Si<sub>0.69</sub>Zr<sub>0.17</sub>Ba<sub>0.14</sub>O<sub>x</sub> glass was studied in r2SCAN+rVV10 (remark: a learned potential made the glass), where its density equals 3.283 g/cm³, its Young's modulus equals 60.672 GPa, its mean coordination of the cations equals 4.768, its mean bond length equals 1.992 Å and its formation energy equals -3.140 eV/atom.

Hf<sub>0.59</sub>La<sub>0.41</sub>O<sub>x</sub> glass was studied in r2SCAN+rVV10 (remark: a learned potential made the glass), where its density equals 8.028 g/cm³, its Young's modulus equals 109.589 GPa, its mean coordination of the cations equals 6.636, its mean bond length equals 2.283 Å and its formation energy equals -3.758 eV/atom.

Within r2SCAN+rVV10, amorphous Hf46Ti29Al14Si11 oxide (remark: a learned potential made the glass) is found to have a density of 6.478 g/cm³, a Young's modulus of 134.099 GPa, a mean coordination of the cations of 5.782, a mean bond length of 1.997 Å and a formation energy of -3.441 eV/atom.

Within r2SCAN+rVV10, boron magnesium oxynitride glass (B<sub>0.54</sub>Mg<sub>0.46</sub>O<sub>0.908</sub>N<sub>0.241</sub>) (remark: a learned potential made the glass) is found to have a density of 2.557 g/cm³, a Young's modulus of 90.966 GPa, a mean coordination of the cations of 3.957, a mean bond length of 1.787 Å and a formation energy of -2.363 eV/atom.

Within r2SCAN+rVV10, ZrSiO<sub>x</sub> glass (Zr:Si = 74:26) (remark: a learned potential made the glass) is found to have a density of 4.60 g/cm³.

amorphous Si84P16 oxide was studied in r2SCAN+rVV10 (remark: a learned potential made the glass), where its density equals 2.289 g/cm³, its Young's modulus equals 59.262 GPa, its mean coordination of the cations equals 4.015, its mean bond length equals 1.611 Å and its formation energy equals -2.816 eV/atom.

amorphous Zr53Cu20Ni16Ta11 was studied in DFT-r2SCAN (remark: a learned potential made the glass), where its density equals 8.22 g/cm³.

Within r2SCAN+rVV10, Ta<sub>0.55</sub>Ba<sub>0.19</sub>Ge<sub>0.15</sub>Si<sub>0.11</sub>O<sub>x</sub> glass (remark: a learned potential made the glass) is found to have a density of 6.088 g/cm³, a Young's modulus of 67.015 GPa, a mean coordination of the cations of 5.665, a mean bond length of 2.135 Å and a formation energy of -2.910 eV/atom.